compound & symmetry & method & volume [Å³/atom] \\
\hline
monoclinic C$_{5}$H$_{4}$F$_{2}$OS$_{2}$ & C2/c & r2SCAN+D3(BJ)-ATM & 12.9 \\